Calculated properties

When Be at an Ti site in a-Ti₄₂Si₈N₅₀ (mean value over the sites sampled) is calculated with RPBE on r2SCAN geometries (remark: not checked against measurements; a learned potential made the glass; only 2 sites gave a value; sites were chosen for an easy hop of the host's atom), the solute–vacancy binding energy for an adjacent Ti vacancy (positive = attraction) is 0.06 eV and the migration energy for exchange with a neighbouring Ti vacancy is 0.38 eV.